Calculated properties

HISS predicts that InLuSe$_2$ (space group R3m) (ε$_{biax}$ = -1% in the (0001) plane) has a calculated E$_{gap}$ of 1.14 eV. MN15 predicts that zinc-blende CdTe (space group F-43m) (+4.5% shear strain between [001] and [110]) has a calculated E$_{gap}$ of 2.29 eV. In experiments on unstrained CdTe (cubic, F-43m), the band gap is 1.44 eV (direct). HLE17 predicts that Zn$_4$BeSe$_3$Te$_2$ (space group Imm2) has a calculated E$_{gap}$ of 1.99 eV. PBEsol predicts that LiRh$_2$Ti (space group P4/mmm) (lattice fixed to that of TiRh$_2$Zn) has a calculated E$_{gap}$ of 0.00 eV.